DFT results

* SnGe₁₃ in Imm2: HSE06 density of states within about 0.4 eV of the Fermi level 0.012 states/eV per atom
* AgCu₃Al₁₂ in Fmmm, Fe_Cu defect (next to 4 Ag and 8 Al), sublattice concentration 1/6: r²SCAN density of states within about 0.4 eV of the Fermi level 0.316 states/eV per atom